Calculated properties

[r2SCAN+rVV10] Pb3SiC2 (space group No. 156): mass per unit volume = 9.181 g/cm3, mean NN distance = 2.196 Å, unit-cell edge length a = 3.325 Å, c lattice constant = 12.72 Å, average Pb-site bond length (first coordination sphere) = 2.575 Å
[DFT-PBEsol] ordered In0.25Sc0.75N (space group No. 59): mass per unit volume = 4.684 g/cm3, mean NN distance = 2.127 Å, unit-cell edge length a = 3.718 Å, unit cell dimension b = 4.526 Å, c lattice constant = 12.88 Å, average Sc-site bond length (4 nearest neighbors) = 2.163 Å